Computed values

1. ReFeB4 (001) (Pmma, no. 51): RPBE C adsorption energy (RPBE) 1.28 eV, O adsorption energy (RPBE) -0.12 eV, difference in energy of adsorption (C minus O) at the GGA-RPBE level 1.40 eV
2. Ca2Cu6P5 (107) (I4/mmm, no. 139): r2SCAN work function Φ 4.17 eV